Simulation summary

formula	system	theory	mean anion–cation relative displacement [Å]	mean effective charge of an anion over its switching displacement [e]
polar orthorhombic (Pca21) HfO2 with Al on 6.25% of the cation sites and Ta on 6.25% of the cation sites	(001) film at -2% biaxial strain, one quasi-random Hf28Al2Ta2O64 cell, uniform polarization reversal with the polar and spacer layers swapping roles	r2SCAN+rVV10	0.556	-2.03